Simulation summary

DFT (r2SCAN) predicts that the (110) facet of Bi3SbO7 [P-1] (remark: may be polar) has a surface energy of 0.72 J/m².